Calculated properties

[ωB97X-D3(BJ)] gaseous HfH3⁺, singlet, cation of: hafnium trihydride: Hf-H distance (center to ligand) = 1.787 Å, H-Hf-H angle = 104 degrees
[ωB97X-D3(BJ)] gaseous HfH2F2, name: difluorodihydridohafnium: Hf-H distance (center to ligand) = 1.849 Å, Hf-F distance (center to ligand) = 1.894 Å, F-Hf-F angle = 113 degrees, smallest F-Hf-H angle = 108 degrees, largest F-Hf-H angle = 109 degrees, H-Hf-H angle = 109 degrees
[PBE0-D3(BJ)] gaseous HfH2: Hf-H distance (centre to ligand) = 1.829 Å, intrinsic atomic orbital charge on the central Hf = 0.69 e, Bader charge on the central Hf = 1.15 e
[ωB97X-D3(BJ)] gaseous HfHCl, name: chlorohydridohafnium: Hf-H distance = 1.851 Å, Hf-Cl distance = 2.322 Å, Cl-Hf-H angle = 135 degrees